First-principles data

cubic GaAs [F-43m, No. 216], APB on (110), after sliding sideways from the ideal structure, under 2% tensile biaxial strain in the plane / LDA on r²SCAN geometries (remark: not checked against measurements) / fault energy 402 mJ/m²
cubic GaP [F-43m, No. 216], extrinsic-type stacking fault on the (111) plane / r²SCAN (remark: not checked against measurements) / fault energy 43.2 mJ/m² / fault energy before relaxation 45.2 mJ/m²
cubic GaSb [F-43m, No. 216], (111) CTB, a rotation twin, under 3% compressive strain along the plane's normal, counting the work against that constant stress / r²SCAN (remark: not checked against measurements) / fault energy 30.3 mJ/m²
cubic SiC [F-43m, No. 216], (111) CTB, a rotation twin, under 2% compressive biaxial strain in the plane / HSE06 on r²SCAN geometries (remark: not checked against measurements) / fault energy -16.8 mJ/m²
cubic CdTe [F-43m, No. 216], (111) intrinsic stacking fault / r²SCAN / fault energy 9.3 mJ/m² / fault energy before relaxation 9.4 mJ/m²
hexagonal BN [P63mc, No. 186], I2 stacking fault on (0001) / LDA on r²SCAN geometries / fault energy -227 mJ/m²
hexagonal ZnO [P63mc, No. 186], growth-type intrinsic stacking fault (I1) on (0001), under 2% tensile biaxial strain in the plane / r²SCAN (remark: not checked against measurements) / fault energy 51.0 mJ/m²
InN [P63mc], prismatic stacking fault on (11-20), with a shift of 1/2[1-101] / r²SCAN (remark: not checked against measurements) / fault energy 660 mJ/m²